DFT results

Within r2SCAN, a neutral missing gallium atom (4-fold site) in tetragonal intermetallic Ca2InGa3Al4 in P-4m2 (40-site supercell, all Δμ = 0 relative to the elemental phases) is found to have a defect formation energy of 0.73 eV.